DFT results

Ba₃CaHf₂Se₈ (#164) | SevenNet-l3i5 (machine-learned potential) | minimum optical phonon frequency ω_min at the Γ point (imaginary modes negative) -48.59 1/cm
Hf₅Mn₄Cu (#123) | LDA | minimum optical phonon frequency ω_min at the Γ point (imaginary modes negative) 33.53 1/cm
Y₂ScAlO₆ (#148), -0.8% uniaxial strain along [0001] | SevenNet-l3i5 (machine-learned potential) | minimum optical phonon frequency ω_min at the Γ point (imaginary modes negative) 105.5 1/cm
LiZn₂GaS₄ (#121) | MACE-MPA-0+D3(BJ) (machine-learned potential) | minimum optical phonon frequency ω_min at the Γ point (imaginary modes negative) 97.38 1/cm